{"compound": "HfTa2W3C6", "space_group": "P4mm", "method": "DFT (PBEsol)", "heat of formation [eV/atom]": -0.3}
{"compound": "Cs2TeBr4I2", "space_group": "No. 139", "method": "r2SCAN meta-GGA", "heat of formation [eV/atom]": -1.3}
{"compound": "RbKCl2F2", "space_group": "No. 63", "method": "PET-MAD-S 1.6 (machine-learned potential)", "heat of formation [eV/atom]": -2.0}
{"compound": "SrMgGaGe2", "space_group": "No. 119", "method": "OFR2", "heat of formation [eV/atom]": -0.4}
{"compound": "ordered Zr0.25Ti0.75C", "space_group": "No. 221", "method": "optB88-vdW", "heat of formation [eV/atom]": -0.9}
{"compound": "GeCdZn5Se7", "space_group": "No. 160", "method": "DFT (PBEsol)", "heat of formation [eV/atom]": -0.5}
{"compound": "BaNiBr6", "space_group": "No. 166", "method": "HSE06 hybrid DFT", "heat of formation [eV/atom]": -1.1}
{"compound": "CdZnSSe", "space_group": "No. 115", "method": "r2SCAN meta-GGA", "heat of formation [eV/atom]": -0.8}
{"compound": "Cu2HgPbS2Se2", "space_group": "Fmm2", "method": "r2SCAN meta-GGA", "heat of formation [eV/atom]": -0.3}
{"compound": "Sr2ScLaIr", "space_group": "No. 123", "method": "DFT (PBEsol)", "heat of formation [eV/atom]": 0.1}
{"compound": "Pb4GeS4Se", "space_group": "R3m", "method": "DFT-LDA", "heat of formation [eV/atom]": -0.5}
{"compound": "ZrV2C2", "space_group": "No. 71", "method": "r2SCAN meta-GGA", "heat of formation [eV/atom]": -0.8}
{"compound": "Y3NiLi2Al3", "space_group": "No. 189", "method": "MACE-MPA-0 (machine-learned potential)", "heat of formation [eV/atom]": -0.3}
{"compound": "InGa5Sb6", "space_group": "P3m1", "method": "r2SCAN meta-GGA", "heat of formation [eV/atom]": -0.2}
{"compound": "Ca2NiPtIn4", "space_group": "No. 38", "method": "DFT (PBEsol)", "heat of formation [eV/atom]": -0.6}
{"compound": "Mg2Cd2S3Se", "space_group": "No. 160", "method": "HSE06 hybrid DFT", "heat of formation [eV/atom]": -1.1}
{"compound": "Ga8P4As3Sb", "space_group": "P3m1", "method": "AM05", "heat of formation [eV/atom]": -0.3}
{"compound": "HfCo2Ga", "space_group": "No. 225", "method": "HSE06 hybrid DFT", "remark": "doubtful", "heat of formation [eV/atom]": -0.5}
{"compound": "HfZrCO", "space_group": "No. 123", "method": "DFT-LDA", "heat of formation [eV/atom]": -1.9}
{"compound": "Cu2MgSiS4", "space_group": "I-42m", "method": "DFT (PBEsol)", "heat of formation [eV/atom]": -0.7}
{"compound": "MgP4", "space_group": "P21/c", "method": "WC", "remark": "doubtful: it includes the strain energy of another functional's geometry", "heat of formation [eV/atom]": -0.3}
{"compound": "Sc2NiAs", "space_group": "No. 38", "method": "SCAN+rVV10", "heat of formation [eV/atom]": -1.0}
{"compound": "FeGa2", "space_group": "No. 225", "method": "PET-OMat-S (machine-learned potential)", "remark": "not the ground state", "heat of formation [eV/atom]": 0.1}
{"compound": "HfPt2Cu", "space_group": "No. 123", "method": "optB88-vdW", "heat of formation [eV/atom]": -0.8}
{"compound": "LaAuPd2", "space_group": "No. 160", "method": "HSE06 hybrid DFT", "heat of formation [eV/atom]": -0.8}
{"compound": "Cs2Sb2SeTe3", "space_group": "No. 1", "method": "DFT-LDA", "remark": "doubtful: it includes the strain energy of another functional's geometry", "heat of formation [eV/atom]": -0.5}
{"compound": "Si4GePt3", "space_group": "R3", "method": "r2SCAN meta-GGA", "heat of formation [eV/atom]": -0.2}
{"compound": "HgMnSeTe", "space_group": "No. 156", "method": "PET-OMat-S (machine-learned potential)", "remark": "not the ground state", "heat of formation [eV/atom]": -0.2}
{"compound": "AuZrAsO5", "space_group": "C2/c", "method": "DFT (PBEsol)", "heat of formation [eV/atom]": -1.7}
{"compound": "antiperovskite Mn3HgN", "method": "PET-OMat-S (machine-learned potential)", "remark": "not the ground state", "heat of formation [eV/atom]": -0.1}
{"compound": "RhCuAl4", "space_group": "No. 124", "method": "PET-MAD-S 1.6 (machine-learned potential)", "heat of formation [eV/atom]": -0.4}
{"compound": "RaSnO3", "space_group": "No. 221", "method": "HSE06 hybrid DFT", "remark": "doubtful: it includes the strain energy of another functional's geometry", "heat of formation [eV/atom]": -2.1}